Calculated properties

crystal; space group; system; theory; remark; result
strontium tungsten oxide Sr3W2O9; C2/c, #15; -; DFT (r2SCAN); -; "single-axis rms displacement u_rms (Sr, 0 K) 0.042 Å; single-axis rms displacement u_rms (W, 0 K) 0.027 Å; single-axis rms displacement u_rms (O, 0 K) 0.060 Å"
Zr6O11; Pmm2; -; DFT (r2SCAN); -; "average self-force constant of Zr 294 N/m; average self-force constant of O 209 N/m"
Mg4Te3S; Pmn21, #31; -; r2SCAN and r2SCAN+rVV10; -; "clamped-ion dielectric permittivity ε(∞) 4.77; ε_ionic 2.48; n 2.18; optical birefringence 0.032; below-gap reflectance 0.138; electronic polarizability volume 32.2 Å³ per formula unit"
CsH2AsO4; Fdd2, #43; holes in the valence band; r2SCAN with spin–orbit coupling; The holes are so heavy that they may hop rather than move in bands, which the calculation assumes; "thermopower at 300 K for a doping level of 1e+18 cm⁻³ 766 uV/K; thermopower at 300 K for a doping level of 1e+19 cm⁻³ 567 uV/K; thermopower at 300 K for a doping level of 1e+20 cm⁻³ 370 uV/K; thermopower at 300 K for a doping level of 1e+21 cm⁻³ 180 uV/K"
ordered In0.5Al0.5Sb; R3m, #160; -; r2SCAN with spin–orbit coupling; The undoped crystal's own electrons and holes change the coefficient by 10 μV/K or more up to 10¹⁸ per cm³ at 900 K, and the second set's often at heavier doping and lower temperature too. Those values hang on the gap, and on giving electrons and holes the same relaxation time. r2SCAN usually makes a gap too narrow. HSE06 gives these bands a gap of 0.91 eV; "intrinsic carrier concentration at 600 K 1.3e+16 per cm³; intrinsic carrier concentration at 900 K 3.5e+17 per cm³"
ordered AuSe0.5S0.5; Cm, #8; at T = 600 K; r2SCAN+rVV10; -; "lattice thermal conductivity (κ_l) along [100] 1.1 W/(m K); lattice thermal conductivity along the b axis 7.6 W/(m K); lattice thermal conductivity along the c axis 3.4 W/(m K)"
lanthanum zinc aluminum sulfide La3ZnAlS7; P63, #173; at T = 300 K; DFT (r2SCAN); -; "3rd-order/2nd-order force ratio in percent for thermal displacements with classical statistics 18; four-phonon share of heat-carrying phonon scattering in per cent 8; percentage contribution of tunneling to thermal conductivity 11"
SrTeO4; Pbcn; -; DFT (r2SCAN); -; "linear strain along a (%) per 1% increase in volume 0.50; percentage b-axis strain at 1% volumetric strain 0.25; % change in c per 1% change in cell volume 0.25"